Computed values

1. Rb₃Li₂HgF₈ [P3̄m1]: r²SCAN DOS at the Fermi level 0.60 per eV per atom
2. SrLaPt2 [P21/m]: r²SCAN plasma frequency 3.62 eV, √⟨v_F²⟩ 5.20 ×10⁵ m/s, ρ_0λ product 21.0 ×10⁻¹⁶ Ω m², lowest free-carrier plasma energy 3.36 eV, ħω_p (max) 3.83 eV, electrical resistivity times electron mean free path (ρ·λ) for transport along the best axis 19.4 ×10⁻¹⁶ Ω m²